DFT results

Li2BaGa2 (I4/mmm) was studied in PBEsol, where its volume equals 23.4 Å³/atom.

The (100) surface of TaWMo (Fmm2) (7.9 Å film) was studied in revPBE (remark: doubtful: it includes the strain energy of another functional's geometry), where its surface energy equals 3.50 J/m2.